Calculated properties

At the DFT-PBE level, a neutral Ga-on-Al antisite in GaAlSb2 [Cm] (under -1.5% of biaxial strain in the (11-20) plane, 32-atom cell) shows a mean outward displacement of first-shell atoms from the defect site of -0.005 angstrom and a maximum change in position of a host atom of 0.009 angstrom.
At the r2SCAN+SOC level, the (11$\bar{2}$0) facet of PTaC$_{2}$ [R3m] (9.1 Å thin film) shows a work function φ of 3.74 eV.
According to PBEsol+D3, the (11$\bar{2}$0) facet of ordered In$_{0.5}$Al$_{0.5}$N [P3m1] (6.7 Å thin film) (remark: doubtful: it includes the strain energy of another functional's geometry) has a surface energy σ of 1.78 J m-2.
At the MACE-MPA-0+D3(BJ) (machine-learned potential) level, a neutral Ge-on-Hf antisite in HfGeO4 [Cmmm] (24-atom cell, from the pure elements) shows an E$_{f}$ of 5.76 eV.
At the DFT (LDA) level, a S substitutional on Se (next to 3 Mo) in TaMoSe$_{4}$ [P$\bar{6}$m2] (1 of 16 replaced) shows a density of states within about 0.4 eV of the Fermi energy of 0.366 states/eV per atom.
At the AM05 level, fcc platinum (remark: doubtful) shows a density of states within about 0.4 eV of the Fermi energy of 1.556 states/eV per atom.
According to PBE+D3(BJ), a 2D slab of Hg$_{3}$AsSe$_{3}$SI [P6$_{3}$mc] (thickness of 2 layers) has a directionally averaged hole effective mass (harmonic mean) of 0.468 m0.
At the DFT-PBEsol level, the (11$\bar{2}$0) facet of ordered Sc$_{0.75}$In$_{0.25}$N [R$\bar{3}$m] (8.0 Å thin film) shows a surface energy σ of 2.57 J m-2.